DFT results

[GGA-PBEsol] Ag2TeS3 (Cc), (010) surface, 5.7 Å film: ionization potential = 5.11 eV
[revTPSS] SnPbMgSe3(11-20) slab (P3m1), 8.3 Å film: ionization potential = 4.81 eV
[HLE17] CsHSe(11-20) slab (R3m), 16.8 Å film: ionization potential = 5.40 eV
[LDA] Rb4CsF5(010) slab (C2/m), 8.0 Å film: ionization potential = 5.09 eV
[r²SCAN] PbCs2BrI3(100) slab (Immm), 8.8 Å film: ionization potential = 5.22 eV
[HSE] InGa4P5 (R3m), (11-20) surface, 5.9 Å film: ionization potential = 5.82 eV
[r²SCAN] Zn2TlRbSb2(11-20) slab (P-3m1), 9.0 Å film: ionization potential = 3.96 eV
[HSE] ZrS2, Se substituting for S in a sheet, 5.56% Se: ionization potential = 7.04 eV
[r²SCAN] ZnBaSe2(101) slab (P42/m), 8.5 Å film: ionization potential = 5.55 eV
[HSE] Cu2SnSSe2 (Cmc21), (110) surface, 5.9 Å film: ionization potential = 5.70 eV
[GGA-PBEsol] full-Heusler BiAuSr2(110) slab, 5.6 Å film: ionization potential = 3.08 eV
[vdW-DF] AlIn4AsSb4(010) slab (Imm2), 9.0 Å film: ionization potential = 4.55 eV
[HSE06+D3] SbS2 (C2/m), nanosheet, 4 layers: ionization potential = 5.14 eV
[r²SCAN] alpha-V2O5 (Pmmn), (100) surface, 8.8 Å film: ionization potential = 7.53 eV
[GGA-PBEsol] Sn5SSe4(100) slab (I4/mmm), 4.2 Å film: ionization potential = 4.84 eV
[r²SCAN] BaSrAgBi (F-43m), (110) surface, 8.6 Å film: ionization potential = 2.90 eV